Simulation summary

transition-state theory on RPBE//r²SCAN+rVV10 gives the reaction Si-O-H* + InMe3 → Si-O-InMe2* + CH4 (next cycle's ligand exchange; following O-H* + SiCl4 → O-SiCl3* + HCl and then O-SiCl3* + H2O → O-SiCl2(OH)* + HCl and then O-SiCl2(OH)* + H2O → O-SiCl(OH)2* + HCl and then O-SiCl(OH)2* + H2O → O-Si(OH)3* + HCl; the grafted Si is bonded to one O of the surface) on α-cristobalite SiO2(101) with 4.9 single silanols per nm² (1.63 nm² cell) (remark: r2SCAN+rVV10 missed its lab check on barriers) a base-10 logarithm of the forward reaction rate (s⁻¹ per vacant site) for the gaseous reactant at 1 Torr and 100 °C of -7.8, a base-10 logarithm of the forward reaction rate (s⁻¹ per vacant site) for the gaseous reactant at 1 Torr and 200 °C of -6.0, a base-10 logarithm of the forward reaction rate (s⁻¹ per vacant site) for the gaseous reactant at 1 Torr and 300 °C of -4.8 and a base-10 logarithm of the forward reaction rate (s⁻¹ per vacant site) for the gaseous reactant at 1 Torr and 400 °C of -3.9.